Computed values

Within PBEsol, the rhodium nickel tin germanide Rh8Ni6SnGe (Cmmm) is found to have a computed energy band gap of 0.0 eV.